First-principles data

| Formula | System | Method | Ti-N Wiberg bond order (bond to the leaving group) |
|---|---|---|---|
| the intermediate in the aqueous cleavage of the Ti-N bond of Ti(OH)3-NHTi(OH)3 (a cluster model of the oxidised surface of a nitride of Ti) by H3PO4 | 3 further explicit waters, etchant at 1 mol/L, a path on which the metal first binds the new group; at this point: with the bond whole and a new group other than water on the metal | ωB97M-V/SMD//B3LYP-D4 | 0.61 |